{"formula": "free-standing 2H-MoS2 monolayer with Ru at the S site", "xc": "HSE06", "remark": "a hybrid suits the metal reservoir poorly; a lower bound, as the guest's own compounds aren't counted; not checked against measurements", "E_f(q = 0), Mo-rich, μ_Ru = μ(hcp Ru) [eV]": 2.72, "E_f(q = 0), S-rich, μ_Ru = μ(hcp Ru) [eV]": 4.18}
{"formula": "N on O's site in amorphous In-Ga-Zn oxide (In:Ga:Zn = 2:1:2)", "case": "at an O site originally bonded to Zn at 1.88 Å, Ga at 2.07 Å, In at 2.16 Å, In at 2.34 Å", "xc": "DD-PBE0", "remark": "a learned potential made the glass; not checked against measurements, and a related check on crystals missed; a single hole may be bound too weakly; one site in one model", "E_c − ε(1+/0) [eV]": 1.01, "E_c − ε(0/1−) [eV]": 1.13, "ε(1+/0) − E_v [eV]": 2.08, "ε(0/1−) − E_v [eV]": 1.96}
{"formula": "TiO2 in the rutile structure with Ga on 2 of the Ti sites and 1 O site left vacant in 8 formula units", "case": "lowest-energy configuration found, (101) film coherently strained to SnO2, space group P1", "xc": "PBEsol", "remark": "not checked against measurements; for one orientation of the dopants", "lowest zone-centre optical mode frequency (23-atom cell, LO–TO splitting neglected) [cm-1]": 86, "maximum optical phonon frequency at Γ (23-atom cell, LO–TO splitting neglected) [cm-1]": 812}
{"formula": "Cu(111) with one Cu atom 2.1 Å below the surface replaced by W", "xc": "RPBE on rescaled rev-vdW-DF2 geometries", "remark": "the same calculation in rev-vdW-DF2 missed its lab check on pure metals", "E_f(W_Cu) with respect to solid W and Cu [eV]": 2.24, "seg. energy (ref. like site at depth 4.1 Å, negative favors this site) [eV]": 0.10}
{"formula": "the reaction CoCp(CO)2* + O* → CoCp(CO)* + CO2* on Co(0001)", "xc": "RPBE//rev-vdW-DF2", "remark": "only an estimate, as no saddle converged", "E_TS − E_IS, with the reactants adsorbed separately as the initial state [eV]": 0.63}
{"formula": "a-InZnO (In:Zn = 1:5)", "case": "Zn atom (neighbours O at 1.94, 1.94 and 1.95 Å; H at 1.64 Å; nearest metal Zn at 2.97 Å; 1.64 Å from the defect) at interstitial H (charge -1; as H on metal; nearest metals Zn at 1.6 Å, Zn at 1.7 Å, Zn at 2.4 Å, Zn at 2.6 Å and Zn at 3.1 Å)", "xc": "LAK on r2SCAN geometries", "remark": "such values missed their lab check; a learned potential made the glass; usually not the lowest form at this charge", "zinc-67 quadrupolar coupling C_Q [MHz]": -8.1, "EFG asymmetry parameter η": 0.36}
{"formula": "a-InZnO (In:Zn = 1:3)", "case": "metal with a share of the trapped electrons at interstitial H (charge -1; with two electrons trapped on metals)", "xc": "HSE06 ΔSCF on r2SCAN geometries", "remark": "not checked against measurements; a learned potential made the glass; most sites may ionize in a larger cell; some sites include a lasting rearrangement of the glass; most sites are probably less stable than at charge +1", "intersite spread in the chemical shift of the In 3d photoelectron binding energy (1σ, restricted to the 14 sites where that atom is In) [eV]": 0.24, "intersite spread in the chemical shift of the Zn 2p photoelectron binding energy (1σ, restricted to the 9 sites where that atom is Zn) [eV]": 0.30}
{"formula": "amorphous Si3N4 with 4.3 NH2 and 4.3 NH per nm²", "case": "reaction N-H* + Mo(MeCp)(CO)2(NO) → N-Mo(CO)2(NO)* + MeCpH (Mo(MeCp)(CO)2(NO) = dicarbonyl(methylcyclopentadienyl)(nitrosyl)molybdenum) at a full inhibitor layer of acetic acid (bound by AcOH + NH2* → C2H3O2* + NH3; 4.3 per nm²), 1.16 nm² cell", "xc": "r2SCAN+rVV10", "remark": "one patch of a glass that a learned potential made; the slab has a lower form", "d(H–C) of the reacting pair at the TS [Å]": 1.47, "d(Mo–N) of the reacting pair at the TS [Å]": 2.36, "d(N–H) of the reacting pair at the TS [Å]": 1.39, "shortest of the 5 reacting Mo–C distances at the transition state [Å]": 2.58, "longest reacting Mo–C bond distance in the transition-state structure, of 5 [Å]": 3.41}
{"formula": "the gas-phase reaction SiCl(CH3)3 + SiH3NHSiH3 → Si(CH3)3(N(SiH3)2) + HCl", "case": "second reactant: a molecular model of an imide bridge; surface modeled: silicon nitride", "xc": "transition-state theory with Eckart tunneling on ωB97M-V//ωB97X-D3(BJ)", "remark": "not checked against measurements", "log10 of the per-collision reaction probability at 100 °C in the high-pressure limit": -23.9, "log10 of the per-collision reaction probability at 200 °C in the high-pressure limit": -20.2, "log10 of the per-collision reaction probability at 300 °C in the high-pressure limit": -17.8, "log10 of the per-collision reaction probability at 400 °C in the high-pressure limit": -16.1}
{"formula": "cubic Nb (columbium)", "sg": "Im-3m", "xc": "RPBE on rescaled r2SCAN geometries", "remark": "not checked against measurements", "area-normalized bulk ballistic conductance G_bal/A along [110] at room temperature [×10¹⁵ S/m²]": 1.83}
{"formula": "bulk GaF3 crystal", "sg": "R-3c", "case": "etch reaction GaF3(s) + 3 Hacac(g) → Ga(acac)3(g) + 3 HF(g)", "xc": "ωB97M-V//r2SCAN+rVV10", "remark": "only r2SCAN+rVV10 has a lab check's verdict", "overall reaction energy, normalized per atom removed [eV]": 1.38}
{"formula": "amorphous SiO2 with 4.1×10¹⁴ OH/cm²", "case": "reaction O-H* + O-Hf(C5H5)(NMe2)2* → (O)2Hf(C5H5)(NMe2)* + HNMe2 (later ligand exchange; following O-H* + HfCp(NMe2)3 → O-Hf(C5H5)(NMe2)2* + HNMe2; the grafted Hf is bonded to one O of the surface), 1.45 nm² surface cell", "xc": "r2SCAN+rVV10", "remark": "one patch of a glass that a learned potential made", "ZPE contribution to the activation energy [eV]": -0.10, "zero-point energy correction to the reaction energy to the separated products [eV]": -0.02}
{"formula": "Rh atom occupying an Ta site in amorphous Ru50Ta50", "case": "arithmetic mean over sites", "xc": "PBEsol on r2SCAN geometries", "remark": "not checked against measurements; a learned potential made the glass; only 2 sites gave a value", "substitution energy relative to bulk Rh and bulk Ta [eV]": -0.05}
{"formula": "a-HfO2-coated a-InGaZnO4", "case": "O atom (bonded to 3 In at 2.08 to 2.29 Å; 2.6 Å from the defect's centre; 4.2 Å into the amorphous InGaZnO4 from the interface) at an O vacancy (charge 0; 5.2 Å into the amorphous InGaZnO4 from the interface) in a stack", "xc": "r2SCAN ΔSCF on HSE06 geometries", "remark": "atoms' shifts narrowly missed their lab check; one small model of the interface", "E_B − ⟨E_B⟩ for O 1s (average taken inside the amorphous InGaZnO4 without the defect) [eV]": -0.70}
{"formula": "an isolated pair of neutral H and Br atoms", "case": "lowest electronic state found, spin-unrestricted", "xc": "scalar-relativistic r2SCAN", "N_α − N_β at R = 0.25 Å": 0.00, "N_α − N_β at R = 0.3 Å": 0.00, "N_α − N_β at R = 0.35 Å": 0.00, "N_α − N_β at R = 0.4 Å": 0.00, "N_α − N_β at R = 0.45 Å": 0.00, "N_α − N_β at R = 0.5 Å": 0.00}
{"formula": "Si3Ge (P-4m2) with P on 2.08% of the Ge sites (2.5×10²⁰ cm⁻³)", "case": "ordered alloy, periodic array of neutral dopants, at the undoped r2SCAN lattice, no spin-orbit coupling", "xc": "r²SCAN", "remark": "not checked against measurements", "penetration of the Fermi level into the rigid conduction band of the undoped host filled with as many electrons [eV]": 0.253, "rigid-band density of states at the Fermi level of the undoped host at the same electron concentration [per eV per cm³]": 2.5e+21}
{"formula": "cubic TiN (titanium(III) nitride)", "sg": "Fm-3m", "case": "nitrogen-terminated (111) face, non-reconstructed", "xc": "r2SCAN+rVV10 on rescaled PBEsol geometries", "remark": "not checked against measurements", "work function [eV]": 7.2}
{"formula": "F/Si(100)-(2×1) with F-Si-Si-F dimers", "case": "etch step (*Si)2(*SiF)Si• + CH2F2(g) → (*Si)2(*SiF)SiF + CH2F(g) (the dangling bond taking F from CH2F2), 1.18 nm² surface cell", "xc": "r2SCAN+rVV10", "remark": "not checked against measurements", "energy change on adsorption of the intact reactant (negative if bound) [eV]": -0.46, "overall reaction energy (isolated reactants to isolated products) [eV]": -0.56, "reaction energy from separated reactants to adsorbed products [eV]": -0.96, "desorption energy of the gas-phase product [eV]": 0.40}
{"formula": "the gas-phase ion-pair formation e⁻ + InH2Br → InHBr⁺ + H⁻ + e⁻", "xc": "CCSD(T)//ωB97X-D3(BJ)", "remark": "not checked against measurements", "E_th (thermochemical, 0 K) [eV]": 9.45}
{"formula": "isolated slab with 7 metal-atom layers built from bulk P42/nmc HfO2 in the (001) orientation", "case": "3.6 x 3.6 x 5.2 Å reference cell for hkl, uncovered surfaces", "xc": "r2SCAN+rVV10", "remark": "not checked against measurements", "CN_eff (cation layer 1 from the surface, two-face average)": 4.6, "CN_eff (cation layer 2 from the surface, two-face average)": 5.9, "CN_eff (cation layer 3 from the surface, two-face average)": 6.4, "CN_eff (cation layer 4 from the surface, two-face average)": 6.5}
{"formula": "NH2NH_ads on molybdenum (111)", "xc": "r2SCAN+rVV10//rev-vdW-DF2", "remark": "the same calculation in rev-vdW-DF2 missed its lab check", "formation energy referenced to gas-phase NH3 and H2 [eV]": -0.16}
{"formula": "amorphous Al2O3 with one added Sc atom", "case": "charge state +3, averaged over cells", "xc": "PBEsol on r2SCAN geometries", "remark": "not checked against measurements; a learned potential made the glass; a lower path may be missing", "effective migration barrier over 10 Å, measured from the lowest site [eV]": 3.77}
{"formula": "rhombohedral germanium(II) telluride", "case": "nitrogen interstitial", "xc": "HSE06", "remark": "a charge may not be stable; a lower state may be missing; spin-orbit coupling matters here, and is left out; this method missed its lab check", "ε(1−/3−) − E_v [eV]": 0.44, "E_c − ε(1−/3−) [eV]": 0.28}
{"formula": "elementary step cyclo-CH(SiH3)CHCHCHCH* → (Cp)* + SiH3* on the Si termination of IrSi(011) (cell axes b < a < c)", "xc": "harmonic transition-state theory on RPBE//rev-vdW-DF2", "remark": "a much lower path may exist; it probably has a faster way to split", "log10 k_f(200 °C) in s⁻¹": -13.1, "log10 k_f(300 °C) in s⁻¹": -8.7, "log10 k_f(400 °C) in s⁻¹": -5.6, "log10 of the reverse rate constant in s⁻¹ at 300 °C, per site at unit coverages": -15.5, "log₁₀ of the surface reaction probability per collision from the gas phase at 300 °C": -24.1}